At the r2SCAN+rVV10 level, P63/mmc NiAs(10-10) on R-3c InF3(0001) shows a minimum distance across the interface d_min of 1.97 angstrom and an interface dipole (ID) of -1.30 eV.

According to r2SCAN+rVV10, tetragonal WSi2(110) on a tetragonal BaO2(001) substrate has a minimum distance across the interface d_min of 1.77 angstrom and an interface dipole (ID) of 0.710 eV.